Simulation summary

When the reaction O-H* + GeCl4 → O-GeCl3* + HCl on methylated a-SiO2 (SiOCH model) with 2.8 Si-CH3 and 1.4 OH per nm² (supercell area 1.45 nm², p_gas = 10 Pa) is calculated with transition-state theory on ωB97M-V//r2SCAN+rVV10 (remark: r2SCAN+rVV10 missed its lab check on sticking probabilities; one patch of a glass that a learned potential made; the slab may have a lower form), the Arrhenius activation energy Ea with the adsorbed state as initial state, T = 250 °C is 1.11 eV, the log10(k/s⁻¹) from the adsorbed state at 250 °C is 0.7, the log10 of the reverse rate constant in s⁻¹ at 250 °C is 1.7 and the base-10 logarithm of the reactive sticking coefficient, 250 °C is -11.2.